Calculated properties

| Formula | Theory | Remark | Result |
|---|---|---|---|
| amorphous LaNbO4 on GaN | r²SCAN with hybrid band edges | a learned potential made the glass | VBO (hole barrier) 0.869 eV |
| film of TeO2 (101) (P4_12_12) on ZnTe (110) (F-43m) | r²SCAN+rVV10 | - | interface separation energy 0.26 J/m^2; minimum distance across the interface d_min 1.95 Å; interface dipole -0.75 eV |